Simulation summary

With r2SCAN on r2SCAN+rVV10 geometries, we obtain for a surface Al atom (bonded to 6 Ru and 4 Al, and to C of the adsorbate; level with the adsorbate-free surface's top heavy atom) beside intact adsorbed CH2 on clean RuAl(110) (adsorption density 1.00 nm⁻²) a net Bader charge of the aluminum atom in the ground state of 1.92 e and a Bader atomic charge q(Al) in the core-hole final state, hole charge counted of 0.63 e. Calculations on the reaction [C6H6N]* + Hf(MeCp)2Me(OMe) → Me* + [C6H6N]Hf(MeCp)2(OMe)* (Hf(MeCp)2Me(OMe) = methoxo(methyl)bis(methylcyclopentadienyl)hafnium) at a full inhibitor layer of aniline (bound by aniline → C6H6N* + ½ H2; 1.9 per nm²) on bare Ru(0001) surface (1.57 nm² of surface per supercell) with optB88-vdW//r2SCAN+rVV10 (remark: not checked against measurements) yield an apparent activation energy relative to the separated reactants of -0.43 eV, an energy barrier with respect to the adsorbed state of 0.78 eV and a reaction energy to the adsorbed products, relative to the separated reactants of -1.55 eV. Calculations on a C atom (in CH3S; bonded to 3 H and S) of reacted MeSH (split into CH3S (on Si) and H (on Si)) on bare Si(100) slab with p(2×2) dimer buckling (adsorption density 0.85 nm⁻²) with r2SCAN+rVV10 (remark: other products may be lower) yield an interatomic distance between bonded C and H atoms of 1.09 angstrom, an interatomic distance between bonded C and S atoms of 1.82 angstrom and a height z (z = 0 at the top heavy atom of the adsorbate-free surface) of 1.5 angstrom. Calculations on a surface Hf atom (bonded to 6 O, and to Cl of the adsorbate; 1.6 Å below the adsorbate-free surface's top heavy atom; one of 3 alike) beside reacted SiCl4 (split into Cl3Si (on Hf and O) and Cl (on Hf)) on hydroxylated monoclinic HfO2(-111), with 2.3 terminal OH and 2.3 bridging OH per nm² (coverage 0.76 per nm²) with PBEsol ΔSCF on r2SCAN+rVV10 geometries (remark: its lab check passed, but had no case like this; other products may be lower; less sure for a transition metal in a compound) yield a Hf 4f7/2 CLS relative to the substrate component of 0.30 eV. Calculations on a substitutional Se impurity at the O site (Se(O)) in rutile SnO2 in #136 with r2SCAN with HSE06 band edges (remark: such peaks were too low in GaN) yield an E_em (radiative h⁺ capture, initial charge 0) of 0.87 eV. With transition-state theory on rev-vdW-DF2//r2SCAN+rVV10, we obtain for the reaction Si3H8(g) → SiH(SiH3)2* + H* (dissociative adsorption) at neighbouring atoms of two dimers in one row (bare Ge and bare Ge) on bare Si(001)-2×1 surface (slab model with a 2.36 nm² lateral cell) (remark: r2SCAN+rVV10 missed its lab check on barriers; a state with two lone dangling bonds may have a lower, spin-polarized form) a log10 k_ads→TS (k in s⁻¹) at 800 °C of 10.2 and a log10 k_ads→TS (k in s⁻¹) at 1000 °C of 10.5. Calculations on the H interstitial (H(i)) in zinc-blende BP with DD-RSH-CAM (remark: not checked against measurements) yield a (+/0) donor level above the valence band of 0.98 eV, a (+/0) donor level below the conduction band of 0.97 eV, a (0/−) acceptor level above the valence band of 1.29 eV and a (0/−) acceptor level below the conduction band of 0.66 eV. With r2SCAN meta-GGA, we obtain for C on O's site next to C on Si's site in α-quartz SiO2 in P3221 (charge +2, C1 symmetry, local vibrational mode: the 4th highest of 4, shared by the defect's C and C, in a phonon gap) (remark: its lab check passed, but had no case like this) an ω_harm of 1004 cm^-1 and a harmonic vibrational frequency with carbon-13 substituted for both of the defect's carbon-12 atoms of 980 cm^-1. With DFT (PBEsol), we obtain for perovskite-type PrScO3 (stress-free Pnma crystal, a ≤ b ≤ c along the pseudocubic cell edges) a cell length a of 4.000 angstrom, a b of 4.016 angstrom, a lattice constant c of 4.016 angstrom and a V/f.u. of 64.48 Å³. With transition-state theory on rev-vdW-DF2//r2SCAN+rVV10 (no better than guessing on published processes), we obtain for the initial uptake of MoCl5 after the inhibitor (dimethylamino)trimethylsilane (100 Pa; a layer with a one-molecule gap in each cell wherever it stays, which leaves NiSi(010) with none) on bare NiSi(010), in the setting Pnma, whose b is the shortest axis versus amorphous SiO2 with 4.1 OH per nm² (10 Pa precursor partial pressure) (remark: this method missed its lab check on sticking probabilities; first steps on ideal surfaces, not a film's selectivity; one patch of a glass that a learned potential made; the slab has a lower form; this approach missed its lab check on selectivity; uptake on NiSi(010) may be too high) a lg of the uptake rate on NiSi(010) relative to that on SiO2, at 250 °C of 8.4. With r2SCAN+rVV10, we obtain for the reaction Si-O + HF → Si-F + H-O of one molecule with one Si-O bond in Si4O5N2 with an amorphous structure (in the pre-reaction complex at one 1.64 Å bond selected for its low-energy transition state, attacked Si coordinated to 3 O and 1 N, leaving O to 2 Si at 125° to that bond) (remark: a learned potential made the glass) a QTAIM charge of the attacked Si center of 3.24 e, a Bader charge q(O) of the leaving atom of -1.62 e, a QTAIM charge of the molecule's F atom of -0.81 e and a Bader effective charge of the H atom that undergoes transfer of 0.74 e. With r2SCAN with spin–orbit coupling, we obtain for NbPd2 in #71 (r2SCAN-relaxed structure, a < b < c) a product of bulk resistivity and electron mean free path for current along a, with constant mean free path of 6.10 ×10⁻¹⁶ Ω m², a ρ₀λ product along b (constant mean free path approximation) of 8.02 ×10⁻¹⁶ Ω m², a product of bulk resistivity and electron mean free path for current along c, with constant mean free path of 15.7 ×10⁻¹⁶ Ω m² and a ρλ product (constant mean free path, from the direction-averaged conductivity) of 8.51 ×10⁻¹⁶ Ω m². Calculations on the reaction Hf(NMe2)4 → Hf(NMe2)3* + NMe2* (Hf(NMe2)4 = tetrakis(dimethylamido)hafnium) at a full inhibitor layer of diethyl sulfide (bound by Et2S → C2H5S* + C2H5*; 2.7 per nm²) on bare W(110) surface (1.48 nm² slab cell, gas phase at 10 Pa) with transition-state theory on rev-vdW-DF2//r2SCAN+rVV10 (remark: not checked against measurements; the inhibitors move aside, over an unknown barrier; with estimated vibrations) yield a log10 of the rate constant from the adsorbed state in s⁻¹ at 250 °C of -15.9. Calculations on an isolated system of one neutral boron atom and one neutral chlorine atom (lowest electronic state found, relative to the separated-atom limit) with scalar-relativistic CCSD(T) (remark: not checked against measurements) yield a pair potential V(r) at r = 0.7 Å of 102.4 eV, a pair potential V(r) at r = 0.8 Å of 64.58 eV, a pair potential V(r) at r = 0.9 Å of 38.14 eV, a pair potential V(r) at r = 1 Å of 20.77 eV, a pair potential V(r) at r = 1.1 Å of 9.816 eV and a pair potential V(r) at r = 1.2 Å of 3.102 eV. Calculations on the gas-phase ion-pair formation e⁻ + BMe(NMe2) → BMe⁺ + NMe2⁻ + e⁻ with r2SCAN-D4//ωB97X-D3(BJ) (remark: not checked against measurements) yield a thermodynamic threshold energy at 0 K of 12.28 eV. Calculations on the reaction 2 RuH2(PF3)4(g) + 6 SiH3Cl(g) → Ru2Si3(s) + 8 PF3(g) + 3 SiCl2(g) + 11 H2(g) with CCSD(T) with measured sublimation enthalpies and rev-vdW-DF2's formation energy of the solid yield a Δ_rH(298 K) of 5.15 eV. With HSE06 on r2SCAN geometries, we obtain for a Zn atom (neighbours O at 1.94, 2.15 and 2.26 Å; H at 1.62 Å; nearest metal Zn at 2.80 Å; 1.34 Å from the defect) at an O vacancy holding one H (charge 0; as H on metal; the missing O was bonded to 1 In and 2 Zn; nearest metals Zn at 1.3 Å, Zn at 2.1 Å, In at 2.1 Å, Ga at 3.1 Å and Zn at 3.7 Å) in low-density amorphous InGaZnO4 (5.53 g/cm³) (remark: a learned potential made the glass; it may ionize in a larger cell; this form is never the stable one in HSE06) a l = 0 component of the spin population in the atom's PAW augmentation sphere of 0.018 electrons, a n_p↑ − n_p↓ within the atomic PAW sphere of 0.030 electrons and a net spin of d character in the atom's projector augmented-wave sphere of 0.013 electrons. With rev-vdW-DF2, we obtain for incoming H atom adsorbed on Ir(211) with 3.7 O per nm² already on the surface (slab area 1.09 × 10⁻¹⁴ cm² per cell) a net Bader charge of the adsorbate of -0.12 e, an adsorption-induced work function change of 0.04 eV and a highest harmonic vibrational frequency of the adsorbate of 1436 cm^-1. Calculations on the gas-phase reaction ZnPh2 → ZnPh + Ph with CCSD(T)//PBE0-D3(BJ) (remark: not checked against measurements) yield a DH_298 (bond dissociation enthalpy) of 364.5 kJ mol⁻¹. Calculations on the gas-phase dissociative ionization e⁻ + GaMe(iPr) → Ga(iPr)⁺ + CH3 + 2 e⁻ with CCSD(T)//ωB97X-D3(BJ) (remark: not checked against measurements) yield a thermodynamic threshold energy at 0 K of 8.58 eV. With PBE0-D3(BJ), we obtain for the gas-phase reaction Al(iBu)3 → Al(iBu)2 + iBu a length of the Al-C bond to the dissociating ligand before dissociation of 1.970 angstrom, an overall Wiberg-Mayer bond order between the leaving ligand and the rest of the complex of 0.81, a k_rel (relaxed force constant) of the bond undergoing dissociation of 215 N/m, a Q_Bader(L), L = leaving ligand, reactant geometry of -0.76 e and a D_e (frozen fragment geometries) of 366 kJ mol⁻¹. With ωB97M-V/C-PCM//B3LYP-D4, we obtain for Si-N hydrolysis in Si(NHSiH3)2(OH)-NHSiH3 (SiN cluster model, aqueous, F⁻-assisted) (1 M etchant, 3 more waters treated explicitly, associative channel) (remark: this method missed its lab check) a Gibbs free energy of association of the separated reactants into the reactant complex at 25 °C of 12.5 kJ mol⁻¹, a ΔG_TS1 referenced to the separate reactants (Si–O bond making and H transfer, T = 25 °C) of 86.9 kJ mol⁻¹, a relative Gibbs energy of intermediate 1 (adduct, 25 °C, separated reactants = 0) of 69.8 kJ mol⁻¹, a relative Gibbs energy of TS2 (2 H transfers, 25 °C, separated reactants = 0) of 93.2 kJ mol⁻¹, a G(INT2, adduct) − G(separated reactants) at 25 °C of 49.6 kJ mol⁻¹ and a ΔG‡ for Si-N bond cleavage via TS3 measured from the separated reactants at 25 °C of 46.1 kJ mol⁻¹. With PBE0-D3(BJ)/SMD//B3LYP-D4 with no outer waters and a literature proton hydration energy, we obtain for the ligand exchange [TaO(OH)3(H2O)2] + Br⁻ + H⁺ ⇌ [TaBr(OH)4(H2O)] + H2O in water (remark: not checked against measurements, and ωB97M-V/SMD's mean absolute error on binding constants is 8.1 log units) a logarithmic equilibrium constant log K at 25 °C of 6.9. Calculations on the surface step SiCl* + H* → HCl* + Si* over Si-terminated CoSi2(111) with rev-vdW-DF2 (remark: not checked against measurements) yield a reaction energy with each species adsorbed separately of 1.33 eV. Calculations on Zn-Hf codoped zincblende GaN with 12.5% and 12.5% of the cations replaced, respectively (stress-free, Ga36Zn6Hf6N48 SQS supercell, one configuration) with DFT-LDA (remark: not checked against measurements) yield an a-axis lattice parameter of 4.519 angstrom. With HSE06 hybrid DFT, we obtain for a substitutional F impurity at the O site neighboring a vacant O site (F(O)–Va(O)) in baddeleyite (ZrO2) (charge 0, spin 1/2, on the O site with 4 Zr at a mean 2.21 Å and the O site with 3 Zr at a mean 2.09 Å, about C1 symmetry, nucleus: Zr with 6 O at 2.09 to 2.26 Å, 3.34 Å from the atom with the most spin) (remark: not checked against measurements) a C_Q(⁹¹Zr) of -37.6 MHz and a nuclear quadrupole coupling asymmetry η of 0.74. With r2SCAN+rVV10, we obtain for Ti adatom on freestanding pristine 1H-MoS2 monolayer, biaxially stretched by 2% (as-landed position, N_sheet = 81 with PBC) an energy of the highest occupied state referenced to the atom-side vacuum level of -4.25 eV and an E_LUMO − E_vac (atom side) of -4.13 eV. Calculations on the electron-attachment-induced fragmentation of vapor-phase SeOF2 into SeOF⁻ and neutral F with ωB97M-V//ωB97X-D3(BJ) (remark: not checked against measurements) yield a thermodynamic threshold energy at 0 K of 1.93 eV. Calculations on gaseous Ru(tBu-dad)⁻ (doublet, anion of: (1,4-di-tert-butyl-1,4-diazabutadiene)ruthenium) with r2SCAN-D4//ωB97X-D3(BJ) yield a quartet–doublet electronic energy gap (E_Q − E_D) of 0.30 eV. Calculations on w-AlN with Be at 18.8% of the metal sites and charge-balancing vacancies at 6.25% of the N sites (no applied stress, one SQS realization with cell contents Al39Be9N45, uniformly poled (one domain)) with DFT (PBEsol) (remark: not checked against measurements) yield an elastic constant C11 of 321 GPa, an elastic constant C12 of 122 GPa, an elastic constant C13 of 101 GPa, an elastic constant C33 of 299 GPa and an elastic constant C44 of 96 GPa. With transition-state theory on rev-vdW-DF2//r2SCAN+rVV10, we obtain for the reaction [C5H7O2]* + Ru(dmpd)2 → dmpd* + [C5H7O2]Ru(dmpd) (Ru(dmpd)2 = bis(2,4-dimethylpentadienyl)ruthenium) at a full inhibitor layer of acetylacetone (enol) (bound by Hacac + NH2* → C5H7O2* + NH3; 3.4 per nm²) on a-Si3N4 slab terminated by NH2 (4.3 nm⁻²) and NH (4.3 nm⁻²) (1.16 nm² slab cell, gas phase at 10 Pa) (remark: not checked against measurements; from a constrained structure, not a true saddle; its edge-sharing tetrahedra may be unusually reactive; one patch of a glass that a learned potential made; the slab has a lower form; with estimated vibrations) an Arrhenius activation energy at 250 °C, relative to the adsorbed state of 7.77 eV, a log10 of the rate constant from the adsorbed state in s⁻¹ at 250 °C of -62.0 and a decadic logarithm of the reaction probability per incident molecule at 250 °C of -76.1. With TASK, we obtain for V_O near the a-HfO2/a-InGa3Zn2O8 interface (2.0 Å from interface 1 in a-HfO2, coordinated by 3 Hf and 1 Zn) (remark: one site in one model; one charge is only metastable; includes a wider rearrangement of the stack; a lower structure may be missing; the same calculation in HSE06 missed its lab check) a +2/0 trap level above the valence band edge of amorphous InGa3Zn2O8 of 4.06 eV.